Calculated properties

zinc-blende CdTe (space group F-43m), Hf substituting for Cd, 1 in 16 by TM (remark: doubtful: the moment doesn't fit the electron count, so bands are partly filled on this k-mesh) → calculated largest energy gap near the Fermi level 1.072 eV, calculated occupied-unoccupied gap 0.000 eV [measured: undoped CdTe (F-43m): band gap 1.49 eV (300 K)]
Zr2Zn2GaAl, (11-20) film, about 8 Å thick, with Sn for the outermost Al by MS0 → near-Fermi-level density of states (DOS, window half-width ≈ 0.2 eV) 0.506 states/eV per atom
Sr2SiO4 (space group P2_1/m) by SevenNet-l3i5 (machine-learned potential) → bulk modulus B_0 61 GPa
Nb2GaC MAX phase (space group P6_3/mmc), Ti atom occupying a Nb lattice site, substitution level 1/16 by PBEsol → near-Fermi-level density of states (DOS, window half-width ≈ 0.4 eV) 0.394 states/eV per atom
Ba2CaAl2As4 (space group P-1), Hg atom occupying an Al lattice site, substitution level 1/8 by vdW-DF3-opt1 (remark: doubtful: it includes the strain energy of another functional's geometry) → substitution energy 1.11 eV
Mg2Ni3B (space group R-3m), neutral vacancy on the Ni sublattice, pure-element reservoirs, 24-atom supercell by HSE06 (remark: doubtful: it includes the strain energy of another functional's geometry) → E_form 1.79 eV
Ti5Ge3 (space group Fmmm), neutral H at an interstitial site, supercell size: 32 atoms by vdW-DF-C09 → near-Fermi-level density of states (DOS, window half-width ≈ 0.4 eV) 1.002 states/eV per atom
MnCo2Sn (space group Fm-3m), Nb atom occupying a Sn lattice site, substitution level 1/8 by PBEsol → near-Fermi-level density of states (DOS, window half-width ≈ 0.4 eV) 0.420 states/eV per atom, spin polarization near E_F 50.06 %, total spin moment m_s of the cell 41 μ_B, maximum site-projected spin moment 3.340 μ_B
rock salt CrN (space group Fm-3m), Sc atom occupying a Cr lattice site, substitution level 1/16 by HSE06 (remark: not the ground state) → substitution energy -2.90 eV
Fe5CoNi4 (space group P4/mmm), (110) surface, 3.5 Å film by HSE12s → net magnetization 2.26 μ_B/atom
W2SnS5Te (space group Cm), atomically thin sheet, 2-layer slab by r2SCAN+rVV10 (remark: doubtful) → electron affinity 5.52 eV
BaTiO3 (space group Amm2), Rb substituting for Ba, 1 in 8 by r2SCAN → lattice parameter along the a axis 3.956 Å, cell parameter along the b axis 5.727 Å, length of lattice vector c 5.761 Å, average distance from the impurity site to the 12 nearest atoms 2.886 Å, change in average atomic volume 0.213 %
Zr2Ge, (100)-oriented slab, ~10 Å thick, outermost Zr replaced by Ti by HSE06 → net magnetization 0.33 μ_B/atom
(11-20)-oriented KTlO2 surface (space group R-3m), d_slab = 6.9 Å by HSE06 → electron affinity 2.59 eV
FeCo3 (space group R-3m), (11-20) surface, 6.2 Å film by MEAM (force field) → γ_surf 2.18 J/m²
InAl5Te3Se3 (space group Cm) by r2SCAN+D3(BJ) (remark: doubtful) → average electron effective mass 0.75 m_0
MgAg2SnTe3Se (space group Cm) by r2SCAN → average electron effective mass 0.08 m_0
CuO (space group P4_2/mmc), Bi atom occupying a Cu lattice site, substitution level 1/16 by SG4 → near-Fermi-level density of states (DOS, window half-width ≈ 0.4 eV) 0.553 states/eV per atom
(110)-oriented Mg5Rh4In surface (space group P4/mmm), d_slab = 8.8 Å by BEEF-vdW (remark: doubtful: it includes the strain energy of another functional's geometry) → γ_surf 1.31 J/m²
LaNiP (space group P63/mmc), Se substituting for P, 1 in 12 by LDA (remark: doubtful: it includes the strain energy of another functional's geometry) → substitution energy -0.13 eV
Nb2WAlC2 (space group P3m1) by vdW-DF-C09 → near-Fermi-level density of states (DOS, window half-width ≈ 0.4 eV) 0.419 states/eV per atom
Nb3Ru7Ir2 (space group P-4m2), neutral vacancy on the Ru sublattice (site 4 of 4), supercell size: 48 atoms by HSE06 → near-Fermi-level density of states (DOS, window half-width ≈ 0.4 eV) 0.775 states/eV per atom
Rb2Cu2HfTe4 (space group C2/m) by PBEsol → bulk modulus B_0 33 GPa
MgNbPt2 (space group P4/mmm) by PBEsol → ΔH_f -0.76 eV atom⁻¹